Calculations on the reaction Ti-O + H2S → Ti-SH + H-O of one molecule with one Ti-O bond in amorphous TiO2 (at one 2.08 Å bond picked for a low transition state and for a low product, with the attacked Ti bonded to 5 O, and the leaving O to 2 Ti at an angle of 143° to the bond) with r2SCAN+rVV10 (remark: a learned potential made the glass; other bonds change too; includes a lasting rearrangement of the glass) yield a change in zero-point energy on forming the prereaction complex from the gas-phase molecule and the empty glass of 0.12 eV.